formula & case & theory & remark & formation energy at the electrode's Fermi level (against N2 molecules) [eV] \\
\hline
N vacancy in a stack of monoclinic HfO2(010) between TiN(001) electrodes with 7.5 more O per nm² & electrode plane in contact with the oxide, interface 1, first shell of 5 Ti, defect coverage 9.4×10¹³ cm⁻² & LAK & one site in one model; the defect moves or rebonds away from this site; includes a wider rearrangement of the stack; not checked against measurements & -0.10 \\